Computed values

| crystal | case | theory | remark | standard Gibbs energy change at 25 °C [kJ/mol] |
|---|---|---|---|---|
| aqueous conversion of [Y(C5H7O2)(OH)(H2O)5]⁺ (square antiprismatic, singlet, ligand bound by 2 carbonyl O) to [Y(C5H7O2)(OH)(H2O)3]⁺ (octahedral, singlet, ligand bound by 2 carbonyl O) | balanced by liquid water; ligand, in any protonation state: acetylacetonate | PBE0-D3(BJ)/SMD//B3LYP-D4 with no outer waters | not checked against measurements | -1.7 |
| aqueous conversion of [VO(C6H6O7)(OH)(H2O)] (distorted octahedral, singlet, ligand bound by 1 alcohol O and 2 carboxyl O, protonated at carboxyl O ×2) to [VO(C6H6O7)(OH)(H2O)] (octahedral, singlet, ligand bound by 1 alcohol O and 2 carboxyl O, protonated at carboxyl O ×2) | ligand, in any protonation state: citrate | ωB97M-V/SMD//B3LYP-D4 with no outer waters | not checked against measurements | 11.8 |
| aqueous conversion of [Ba(C6H4O2)(OH)(H2O)6]⁻ (distorted capped square antiprismatic, singlet, ligand bound by 2 phenolic O) to [Ba(C6H4O2)(OH)(H2O)5]⁻ (dodecahedral, singlet, ligand bound by 2 phenolic O) | balanced by liquid water; ligand, in any protonation state: catecholate | r2SCAN-D4/SMD//B3LYP-D4 with no outer waters | not checked against measurements | 0.7 |
| aqueous conversion of [Ce(C6H5O3)(H2O)6]²⁺ (dodecahedral, doublet, ligand bound by 1 carbonyl O and 1 phenolic O) to [Ce(C6H5O3)(H2O)7]²⁺ (dodecahedral, doublet, ligand bound by 1 phenolic O) | balanced by liquid water; ligand, in any protonation state: maltolate | ωB97M-V/SMD//B3LYP-D4 with no outer waters | not checked against measurements | 22.6 |
| aqueous conversion of [Ce(C5HF6O2)(H2O)6]²⁺ (square antiprismatic, doublet, ligand bound by 2 carbonyl O) to [Ce(C5HF6O2)(H2O)5]²⁺ (pentagonal bipyramidal, doublet, ligand bound by 2 carbonyl O) | balanced by liquid water; ligand, in any protonation state: hexafluoroacetylacetonate | PBE0-D3(BJ)/SMD//B3LYP-D4 with no outer waters | not checked against measurements | 9.0 |
| aqueous conversion of [Sr(SO4)(OH)(H2O)5]⁻ (capped trigonal prismatic, singlet, ligand bound by 1 sulfuryl O) to [Sr(SO4)(OH)(H2O)3]⁻ (trigonal prismatic, singlet, ligand bound by 2 sulfuryl O) | balanced by liquid water; ligand, in any protonation state: sulfate | PBE0-D3(BJ)/SMD//B3LYP-D4 with no outer waters | not checked against measurements | 6.6 |
| aqueous conversion of [Cd(C6H5O2)(H2O)4]⁺ (distorted octahedral, singlet, ligand bound by 1 phenolic O and 1 phenolic OH, protonated at coordinated phenolic O) to [Cd(C6H5O2)(H2O)5]⁺ (octahedral, singlet, ligand bound by 1 phenolic O, protonated at phenolic O) | balanced by liquid water; ligand, in any protonation state: catecholate | PBE0-D3(BJ)/SMD//B3LYP-D4 with no outer waters | not checked against measurements | 4.7 |
| aqueous conversion of [Zn(C6H18N4)(H2O)2]²⁺ (distorted octahedral, singlet, ligand bound by 4 amine N) to [Zn(C6H18N4)]²⁺ (tetrahedral, singlet, ligand bound by 4 amine N) | balanced by liquid water; ligand, in any protonation state: triethylenetetramine | r2SCAN-D4/SMD//B3LYP-D4 with no outer waters | not checked against measurements | 3.8 |
| aqueous conversion of [VF2(OH)2(H2O)2]⁻ (distorted octahedral, triplet) to [VF2(OH)2]⁻ (tetrahedral, triplet) | H₂O(l) used to balance the equation | ωB97M-V/SMD//B3LYP-D4 with no outer waters | not checked against measurements | 6.2 |
| the aqueous conversion of [VO2(C2H5NO2)2(H2O)]⁺ (trigonal bipyramidal, singlet, ligand bound by 2 carboxyl O, protonated at amine N ×2) to [VO(C2H5NO2)2(OH)2(H2O)]⁺ (octahedral, singlet, ligand bound by 2 carboxyl O, protonated at amine N ×2) | balanced by liquid water; ligand, in any protonation state: glycinate | ωB97M-V/SMD//B3LYP-D4 with 12 explicit outer waters and a learned potential's vibrations | not checked against measurements; unsure by about 10 kJ/mol | 8.0 |
| aqueous conversion of [VO(C5H7O2)(H2O)3]⁺ (distorted octahedral, doublet, ligand bound by 2 carbonyl O) to [VO(C5H7O2)(H2O)2]⁺ (square pyramidal, doublet, ligand bound by 2 carbonyl O) | balanced by liquid water; ligand, in any protonation state: acetylacetonate | PBE0-D3(BJ)/SMD//B3LYP-D4 with no outer waters | not checked against measurements | 0.5 |
| aqueous conversion of [Ge(H2PO4)(OH)(H2O)] (trigonal pyramidal, singlet, ligand bound by 1 phosphoryl O, protonated at phosphoryl O ×2) to [Ge(HPO4)(H2O)] (trigonal pyramidal, singlet, ligand bound by 2 phosphoryl O, protonated at phosphoryl O) | balanced by liquid water; ligand, in any protonation state: phosphate | LC-ωPBE-D3(BJ)/SMD//B3LYP-D4 with no outer waters | not checked against measurements | 25.0 |
| aqueous conversion of [Zr(C5H7O2)2(OH)2] (octahedral, singlet, ligand bound by 4 carbonyl O) to [Zr(C5H7O2)2(OH)2(H2O)] (pentagonal bipyramidal, singlet, ligand bound by 4 carbonyl O) | balanced by liquid water; ligand, in any protonation state: acetylacetonate | ωB97M-V/SMD//B3LYP-D4 with 12 explicit outer waters and a learned potential's vibrations | not checked against measurements; unsure by about 10 kJ/mol | 0.0 |
| aqueous conversion of [Sc(C6H5O2)(H2O)6]²⁺ (pentagonal bipyramidal, singlet, ligand bound by 1 phenolic O, protonated at phenolic O) to [Sc(C6H5O2)(H2O)7]²⁺ (dodecahedral, singlet, ligand bound by 1 phenolic O, protonated at phenolic O) | balanced by liquid water; ligand, in any protonation state: catecholate | PBE0-D3(BJ)/SMD//B3LYP-D4 with no outer waters | not checked against measurements | 16.6 |
| aqueous conversion of [RuO(C3H2O4)(H2O)3] (octahedral, triplet, ligand bound by 2 carboxyl O) to [Ru(C3H2O4)(OH)2(H2O)] (trigonal bipyramidal, singlet, ligand bound by 2 carboxyl O) | balanced by liquid water; ligand, in any protonation state: malonate | ωB97M-V/SMD//B3LYP-D4 with no outer waters | not checked against measurements | 22.0 |
| aqueous conversion of [Co(C6H6NO6)(H2O)2]⁻ (distorted octahedral, quartet, ligand bound by 1 amine N and 3 carboxyl O) to [Co(C6H6NO6)(H2O)3]⁻ (capped octahedral, quartet, ligand bound by 1 amine N and 3 carboxyl O) | balanced by liquid water; ligand, in any protonation state: nitrilotriacetate | r2SCAN-D4/SMD//B3LYP-D4 with no outer waters | not checked against measurements | 10.8 |
| aqueous conversion of [TeOCl(OH)2(H2O)]⁻ (distorted square pyramidal, singlet) to [TeOCl(OH)2]⁻ (seesaw, singlet) | H₂O(l) used to balance the equation | ωB97M-V/SMD//B3LYP-D4 with no outer waters | not checked against measurements | -15.2 |
| aqueous conversion of [Co(C3H3O4)(H2O)5]²⁺ (octahedral, singlet, ligand bound by 1 carboxyl O, protonated at carboxyl O) to [Co(C3H4O4)(OH)(H2O)4]²⁺ (octahedral, quintet, ligand bound by 1 carboxyl O, protonated at carboxyl O ×2) | balanced by liquid water; ligand, in any protonation state: malonate | LC-ωPBE-D3(BJ)/SMD//B3LYP-D4 with no outer waters | not checked against measurements | 33.5 |
| aqueous conversion of [Ce(C6H4O2)2(OH)(H2O)]²⁻ (roughly trigonal prismatic, doublet, ligand bound by 4 phenolic O) to [Ce(C6H4O2)2(OH)(H2O)2]²⁻ (octahedral, doublet, ligand bound by 3 phenolic O) | balanced by liquid water; ligand, in any protonation state: catecholate | PBE0-D3(BJ)/SMD//B3LYP-D4 with no outer waters | not checked against measurements | 13.5 |
| aqueous conversion of [Y(C6H4O7)(H2O)5]⁻ (square antiprismatic, singlet, ligand bound by 1 alcohol O and 2 carboxyl O) to [Y(C6H5O7)(OH)(H2O)4]⁻ (dodecahedral, singlet, ligand bound by 1 alcohol OH and 2 carboxyl O, protonated at coordinated alcohol O) | balanced by liquid water; ligand, in any protonation state: citrate | ωB97M-V/SMD//B3LYP-D4 with 12 explicit outer waters and a learned potential's vibrations | not checked against measurements; unsure by about 10 kJ/mol | 10.0 |
| aqueous conversion of [In(H3SiO4)2(H2O)5]⁺ (pentagonal bipyramidal, singlet, ligand bound by 2 O, protonated at O ×6) to [In(H3SiO4)2(H2O)4]⁺ (octahedral, singlet, ligand bound by 2 O, protonated at O ×6) | balanced by liquid water; ligand, in any protonation state: silicate | ωB97M-V/SMD//B3LYP-D4 with no outer waters | not checked against measurements | -21.1 |
| aqueous conversion of [Ca(HSO4)(H2O)7]⁺ (square antiprismatic, singlet, ligand bound by 1 sulfuryl O, protonated at sulfuryl O) to [Ca(HSO4)(H2O)5]⁺ (pentagonal bipyramidal, singlet, ligand bound by 2 sulfuryl O, protonated at sulfuryl O) | balanced by liquid water; ligand, in any protonation state: sulfate | LC-ωPBE-D3(BJ)/SMD//B3LYP-D4 with no outer waters | not checked against measurements | -3.7 |
| aqueous conversion of [WF3(OH)2(H2O)]⁻ (octahedral, triplet) to [WOF3(H2O)2]⁻ (octahedral, singlet) | H₂O(l) used to balance the equation | LC-ωPBE-D3(BJ)/SMD//B3LYP-D4 with no outer waters | not checked against measurements; a species may have a lower form | 76.1 |
| aqueous conversion of [Pb(C2HO4)(H2O)2]⁺ (distorted seesaw, singlet, ligand bound by 2 carboxyl O, protonated at carboxyl O) to [Pb(C2HO4)(H2O)4]⁺ (square pyramidal, singlet, ligand bound by 1 carboxyl O, protonated at carboxyl O) | balanced by liquid water; ligand, in any protonation state: oxalate | r2SCAN-D4/SMD//B3LYP-D4 with no outer waters | not checked against measurements | 11.8 |